Dy2SbO2 [I4/mmm] was studied in DFT (PBEsol), where its enthalpy of formation equals -2.69 eV/atom.

Within DFT (LDA), Sn3Pu [Pm-3m] (remark: not the ground state) is found to have an enthalpy of formation of -0.46 eV/atom.

In4BaSb2 [C2/m] was studied in N12 (remark: doubtful: it relaxed to a cell whose proportions differ from the given one's by over 8%), where its enthalpy of formation equals -0.21 eV/atom.

ZnAuPtPd2 [Cmcm] was studied in hybrid DFT (HSE06), where its enthalpy of formation equals -0.34 eV/atom.

AlAu3 [I4/mmm] was studied in vdW-DF, where its enthalpy of formation equals -0.17 eV/atom.

Pd5Mn [Amm2] was studied in hybrid DFT (HSE06) (remark: doubtful: it includes the strain energy of another functional's geometry), where its enthalpy of formation equals -0.34 eV/atom.

Within SevenNet-0 (machine-learned potential), Co5Mn2 [R-3m] is found to have an enthalpy of formation of -0.08 eV/atom.

InPd2Sr [Pmma] was studied in DFT (r2SCAN), where its enthalpy of formation equals -0.67 eV/atom.

SrTeWO6 [P3] was studied in hybrid DFT (HSE06), where its enthalpy of formation equals -2.06 eV/atom.

SbSeCl [P6_3mc] was studied in r2SCAN+D3(BJ), where its enthalpy of formation equals -0.60 eV/atom.

Within DFT (LDA), ZnMgPbSe3 [P3m1] (remark: doubtful: it includes the strain energy of another functional's geometry) is found to have an enthalpy of formation of -0.65 eV/atom.

Within DFT (LDA), PdCa8 [Fm-3m] is found to have an enthalpy of formation of -0.18 eV/atom.

Within rMS-RPBEl, Cu3AsS4 [Pc] (remark: doubtful: it includes the strain energy of another functional's geometry) is found to have an enthalpy of formation of -0.01 eV/atom. As measured, Cu3AsS4 (enargite, Pmn21) has a formation enthalpy of -0.2319 eV/atom (298.15 K).

Within DFT (r2SCAN), In3GaSb4 [I-42m] is found to have an enthalpy of formation of -0.23 eV/atom.

Within PET-MAD-S 1.6 (machine-learned potential), CaLaPS [R-3m] is found to have an enthalpy of formation of -1.87 eV/atom.

Within hybrid DFT (HSE06), NiSr3 [P6_322] is found to have an enthalpy of formation of 0.00 eV/atom.

Within vdW-DF2, Lu2Sr2O5 [P4/mmm] (remark: doubtful: it includes the strain energy of another functional's geometry) is found to have an enthalpy of formation of -3.45 eV/atom.

Within r2SCAN+SOC, InZn2Sb2 [I4/mmm] is found to have an enthalpy of formation of 0.03 eV/atom.

Within hybrid DFT (HSE06), Hf2TaPb3O9 [P-3m1] (remark: doubtful: it includes the strain energy of another functional's geometry) is found to have an enthalpy of formation of -2.43 eV/atom.

Within PET-OMat-S (machine-learned potential), Al4CuCo3 [Pmmm] is found to have an enthalpy of formation of -0.49 eV/atom.

Zn4YBa3 [P4/mmm] was studied in DFT (PBEsol), where its enthalpy of formation equals -0.17 eV/atom.

Within hybrid DFT (HSE06), MgCdSeTe [Pmn2_1] is found to have an enthalpy of formation of -0.96 eV/atom.

Within hybrid DFT (HSE06), K3AgH4 [Imm2] is found to have an enthalpy of formation of -0.10 eV/atom.

Pb4STe3 [R-3m] (R3m ordering, 12% unlike pairs) was studied in PET-OMat-S (machine-learned potential), where its enthalpy of formation equals -0.43 eV/atom.

KHg2F5 [Immm] was studied in vdW-DF3-opt2 (remark: doubtful: it includes the strain energy of another functional's geometry), where its enthalpy of formation equals -1.82 eV/atom.

GaAlNi4Ti2 [P4/mmm] was studied in AM05 (remark: doubtful: it relaxed to a cell whose proportions differ from the given one's by over 8%), where its enthalpy of formation equals -0.48 eV/atom.

In2Ag3 [Fddd] was studied in DFT (PBEsol), where its enthalpy of formation equals 0.02 eV/atom.

Pd2AuAl [P4/mmm] was studied in hybrid DFT (HSE06) (remark: doubtful: it includes the strain energy of another functional's geometry), where its enthalpy of formation equals -0.75 eV/atom.

Within vdW-DF-C09, Al6P4SbAs [C222] is found to have an enthalpy of formation of -0.47 eV/atom.

Within DFT (PBEsol), TaNiPd [Pmmn] is found to have an enthalpy of formation of -0.39 eV/atom.

MoHgF6 [Fm-3m] was studied in vdW-DF2, where its enthalpy of formation equals -2.29 eV/atom.

Within DFT (LDA), CuAgBr6 [P312] (remark: doubtful: it includes the strain energy of another functional's geometry) is found to have an enthalpy of formation of -0.37 eV/atom.